{"formula": "a-In-Ga-O (cation ratio In:Ga = 1:2)", "case": "Ga atom (bonded to 5 O; 3.42 Å from the defect) at an O vacancy (charge 0; the missing O was bonded to 3 Ga; nearest metals Ga at 1.5 Å, In at 2.2 Å, Ga at 2.8 Å, Ga at 2.9 Å and Ga at 3.4 Å)", "xc": "r²SCAN", "remark": "not checked against measurements; a learned potential made the glass; with the core hole its sign may differ", "initial-state gallium 1s core-electron binding energy minus its mean value in the film without defects [eV]": 0.01, "change in the atom's initial-state Ga 1s binding energy on introducing the defect [eV]": -0.05}
{"formula": "a-In-Ga-O (cation ratio In:Ga = 1:1)", "case": "Ga atom (neighbours O at 1.81, 1.87, 1.99 and 2.08 Å; H at 1.59 Å; nearest metal Ga at 3.04 Å; 1.58 Å from the defect) at an O vacancy with one H 3.2 Å away (charge -1; as H on metal; the missing O was bonded to 3 In and 1 Ga; the metals nearest to the vacant site are Ga at 1.7 Å, In at 1.8 Å, In at 2.5 Å, Ga at 3.6 Å and Ga at 3.7 Å)", "xc": "r²SCAN", "remark": "not checked against measurements; a learned potential made the glass; metals trap two of the electrons, and in HSE06 such forms are almost never as stable as charge +1; without the cell's charged background, about 0.2 eV higher per unit of positive charge; with the core hole its sign may differ", "initial-state gallium 1s core-electron binding energy minus its mean value in the film without defects [eV]": 0.05, "change in the atom's initial-state Ga 1s binding energy on introducing the defect [eV]": 0.25}